At the r2SCAN meta-GGA level, a (10-10)-oriented surface of Y6FeSn2 [P-62m] (7.0 Å thin film) shows a theoretical Eg of 0.00 eV. At the HSE06 hybrid DFT level, Cr8Ru [I4/mmm] shows a theoretical Eg of 0.00 eV. According to DSH, LuMoN3 [R3c] has a theoretical Eg of 2.24 eV. At the HSEsol level, a (001)-oriented surface of Y5AuTe4 [I4/m] (12.1 Å thin film) shows a theoretical Eg of 0.00 eV. According to r2SCAN meta-GGA, a (101)-oriented surface of Sc3Ru2Ga [P4/mmm] (12.2 Å thin film) has a theoretical Eg of 0.00 eV. At the HISS+SOC level, a (100)-oriented surface of RuSeTe [P2_1/c] (12.3 Å thin film) shows a theoretical Eg of 1.87 eV. According to HISS, the (110) surface of Ni2AgCuIn8 [P422] (4.6 Å film) has a theoretical Eg of 0.00 eV. At the r2SCAN meta-GGA level, a (100)-oriented surface of CaAg2GeSi [I4mm] (6.4 Å thin film) shows a theoretical Eg of 0.00 eV. According to HISS, the (100) surface of LaPtAlSi2 [I4mm] (10.9 Å film) has a theoretical Eg of 0.00 eV. According to HSE06 hybrid DFT, a (11-20)-oriented surface of Ti2Cr2CN3 [R-3m] (5.9 Å thin film) has a theoretical Eg of 0.00 eV. According to SOGGA, Pd4Pt4Si [Cm] has a theoretical Eg of 0.00 eV. At the HSE06 hybrid DFT level, a (100)-oriented surface of Rb2MgCl2Br2 [I4/mmm] (5.0 Å thin film) shows a theoretical Eg of 5.24 eV.